DFT results

Q: What does r2SCAN give for CsRb3Ca4As2Sb2 (I4mm)?
A: The mean electron effective mass is 0.26 m_e.

Task: estimate the r2SCAN result for lanthanum tantalum niobium oxide (La2TaNbO8) (Cm).
Answer: formation energy -3.5 eV/atom

Task: estimate the PBEsol result for CdSnPAs (R3m) (remark: metallic, and in good metals electrons carry most of the heat; the lattice part leaves out scattering by electrons, so may be too high).
Answer: lowest optical phonon at the zone centre (negative if imaginary) 46.48 cm⁻¹, mean lattice thermal conductivity at 300 K 10.38 W/(m K), lattice thermal conductivity across the c axis at 300 K 12.00 W/(m K), lattice thermal conductivity along the c axis at 300 K 7.132 W/(m K) and mean lattice thermal conductivity at 300 K with a single isotope of each element 10.67 W/(m K)

Q: What does PBEsol give for Cs2KMoBrF5 (I4mm) (remark: doubtful: two programs disagree under PBEsol)?
A: The largest spin moment on one atom is 1.875 μB.

Task: estimate the PBEsol result for InGa5BSb7 (R3m).
Answer: elastic constant C44 27.11 GPa, Poisson's ratio (Hill average) 0.267, Vickers hardness (empirical estimate) 4.413 GPa, longitudinal speed of sound in a polycrystal 4.030 km/s, transverse speed of sound in a polycrystal 2.272 km/s and elastic Debye temperature 248.4 K

Task: estimate the MN12-SX result for SiH (P-3m1).
Answer: calculated band gap 2.6 eV

Task: estimate the rVV10 result for AuGaSSe (Cm) (cell parameters taken from InGaSSe).
Answer: calculated band gap 0.0 eV

Task: estimate the HSE06 result for MnRh intermetallic (Pm-3m).
Answer: density of states within about 0.2 eV of the Fermi level 0.467 states/eV per atom, spin polarisation near the Fermi level 6.66 % and largest spin moment on one atom 4.309 μB
Experimentally, MnRh (tetragonal CuAu (L1_0) type, P4/mmm) has an ordered moment of 2.3 μB (for Mn, 77 K, neutron diffraction).

Task: estimate the PBEsol+SOC result for Cr2MoFe intermetallic (Fm-3m) (remark: not the ground state).
Answer: net magnetic moment 0.5 μB/atom

Task: estimate the MS-B86bl result for francium lithium mercury sulfide (FrLiHgS2) (I-4m2).
Answer: mean electron effective mass 0.21 m_e

Q: What does LDA give for LuTaN2O (Ima2)?
A: The calculated smallest direct gap is 1.421 eV.

Task: estimate the PBEsol result for barium aluminum silicide (Ba2Al3Si) (P-6m2).
Answer: volume 29 Å³/atom

Task: estimate the Stillinger-Weber (force field) result for cadmium mercury zinc telluride (CdHgZnTe3) (Pmm2) (remark: without LO-TO splitting).
Answer: highest zone-center phonon frequency 260 cm-1

Task: estimate the r²SCAN+D3(BJ)-ATM result for Mg3HfZrTiN6 (C2) (remark: doubtful: it includes the strain energy of another functional's geometry).
Answer: energy of mixing from Mg3HfTi2N6 and Mg3HfZr2N6 in the C2/m structure 11.31 meV/atom

Q: What does MACE-MPA-0 (machine-learned potential) give for ZnCdPb2P3As (P1) (remark: without LO-TO splitting)?
A: The highest zone-center phonon frequency is 297 cm-1.

Q: What does PBEsol give for K2Mg2PAs (P4mm)?
A: The shear modulus (Hill average) is 20.60 GPa, the Young's modulus (Hill average) is 50.61 GPa, the elastic constant C11 is 74.35 GPa, the elastic constant C12 is 8.79 GPa and the elastic constant C13 is 17.78 GPa.